Simulation summary

CsK2Po4Ta (I-42m, no. 121) was studied in r2SCAN shifted to the HSE06 gap with spin–orbit coupling, where its computed absorption onset relative to the band gap equals 0.05 eV, its direct optical absorption onset E_onset at 10 μm⁻¹ equals 1.96 eV, its α_direct at λ = 589 nm equals 14 per μm and its ideal PCE at 0.5 μm absorber thickness (direct transitions only) equals 31.5 %. Within r2SCAN, Mg2Na5Tl4 (P2/m, no. 10) is found to have a reflectance at a wavelength of 450 nm of 66 %, a reflectance at a wavelength of 550 nm of 63 %, a reflectance at a wavelength of 633 nm of 72 % and a reflectance at a wavelength of 650 nm of 73 %. CuHg2BS4 (I-4) was studied in r2SCAN, where its elastic stiffness C11 equals 113 GPa, its elastic stiffness C12 equals 69.5 GPa, its elastic stiffness C13 equals 67.4 GPa, its elastic stiffness C33 equals 96.1 GPa, its elastic stiffness C44 equals 39.4 GPa and its elastic stiffness C66 equals 39.6 GPa. Within r2SCAN, CuFeTi2 (Fm-3m, no. 225) is found to have a nearest-neighbour bond length d(Ti–Cu) of 2.62 Å and a nearest-neighbour bond length d(Ti–Fe) of 2.62 Å. As4ClFrO6 (P6/mmm, no. 191) was studied in r2SCAN with spin–orbit coupling, where its spin-splitting energy ΔE (VB) equals 0.00 meV, its valence-band spin-splitting coefficient α equals 0.00 eV Å, its spin-orbit-induced spin splitting in the conduction band equals 0.00 meV and its conduction-band spin-splitting constant α equals 0.00 eV Å. Within r2SCAN, Al3Pd2Zn (P4/mmm, no. 123) is found to have a plasma energy of 5.68 eV, a √⟨v_F²⟩ of 9.91 ×10⁵ m/s, a figure of merit ρ_0λ of 15.9 ×10⁻¹⁶ Ω m², a smallest principal plasma frequency of 3.95 eV, a maximum plasma energy ħω_p of 6.37 eV and a ρ × λ (best axis) of 13.1 ×10⁻¹⁶ Ω m². Within r2SCAN+rVV10, Au3Sb2Sn2 (C2/m, no. 12) is found to have an average Bader volume per Au atom of 24.5 Å^3, an average Bader volume per Sn atom of 22.9 Å^3 and an average Bader volume per Sb atom of 26.1 Å^3. Within r2SCAN shifted to the HSE06 gap, Sr2Pb2DyCu3O8 (P4/mmm) (remark: 4f levels left out) is found to have a computed absorption onset relative to the band gap of 0.05 eV, a direct optical absorption onset E_onset at 10 μm⁻¹ of 2.84 eV, an α_direct at λ = 589 nm of 0.00 per μm and an ideal PCE at 0.5 μm absorber thickness (direct transitions only) of 15.0 %. BaSr3Zn8 (P3m1, no. 156) was studied in r2SCAN, where its hyperbolic bandwidth equals 0.00 eV and its interband ε_2 averaged over 800–2500 nm equals 40. Within r2SCAN, AlFe2 (I4/mmm, no. 139) is found to have a μ_0M of 1.54 T and a spin polarization at E_F of -20 %. B4PaRu (Cmmm, no. 65) was studied in r2SCAN, where its interband part of Im ε(ω) at a photon energy of 3 eV equals 17 and its interband part of Im ε(ω) at a photon energy of 5 eV equals 11. Within r2SCAN, BFe2Ir (Cmcm, no. 63) is found to have a formation enthalpy of -0.18 eV atom⁻¹. Within r2SCAN, MnSbV (F-43m, no. 216) is found to have a V 3d PDOS per atom integrated over occupied states of 3.9, a centroid of the occupied V 3d PDOS (E_F = 0) of -1.67 eV, a Mn 3d PDOS per atom integrated over occupied states of 5.8, a centroid of the occupied Mn 3d PDOS (E_F = 0) of -2.76 eV, a Sb 5s PDOS per atom integrated over occupied states of 1.6 and a centroid of the occupied Sb 5s PDOS (E_F = 0) of -10.28 eV. Within r2SCAN, CoCr (Cm, no. 8) is found to have a Cr 3d PDOS per atom integrated over occupied states of 5.2, a centroid of the occupied Cr 3d PDOS (E_F = 0) of -2.14 eV, a Co 3d PDOS per atom integrated over occupied states of 7.7 and a centroid of the occupied Co 3d PDOS (E_F = 0) of -2.73 eV. Within r2SCAN, Am2O2Pb (I4/mmm, no. 139) is found to have an atomic volume of 21.7 Å³/atom. Ti3PtC (Cmcm) was studied in r2SCAN, where its formation enthalpy equals -0.90 eV atom⁻¹.